First-principles data

compound & system & functional & remark & nuclear quadrupole coupling constant C_Q of ¹⁷O [MHz] & EFG asymmetry parameter η \\
\hline
amorphous InGaO_x (In/Ga = 1/1) & O atom (bonded to 1 In and 2 Ga; to 2 In and 2 Ga without the defect; 2.76 Å from the defect) at an O vacancy holding one H (charge -1; as H on metal; the missing O was bonded to 2 In and 1 Ga; nearest metals Ga at 1.7 Å, In at 2.3 Å, In at 2.4 Å, Ga at 3.1 Å and In at 3.2 Å) & DFT (r2SCAN) & such values missed their lab check; a learned potential made the glass; metals trap two of the electrons, and in HSE06 such forms are almost never as stable as charge +1 & 5.08 & 0.20 \\